Computed values

PET-MAD-S 1.6 (machine-learned potential) gives orthorhombic ordered CsLi2As0.5Sb0.5 (Pmm2) a ΔEf of -0.71 eV/atom.
r²SCAN predicts that tetragonal metallic rhodium (I4/mmm) has a density of states within about 0.2 eV of the Fermi energy of 1.374 states/eV per atom and a ⟨vF⟩ of 5.712 10⁵ m/s.